We ran r2SCAN+SOC on a neutral Rb-site vacancy in vacancy-ordered double perovskite Rb₂WCl₆ (No. 225) (36 atoms per supercell, pure elements as reference) (remark: doubtful: it includes the strain energy of another functional's geometry) and found that its formation energy is 3.19 eV. We ran PBE on the neutral F self-interstitial in Ca₃PbF₈ (No. 123) (24 atoms per supercell, pure elements as reference) and found that its formation energy is -0.32 eV.